compound	symmetry	functional	volume [Å³ per atom]
Zr2Fe2Ga	#12	DFT-PBEsol	15.6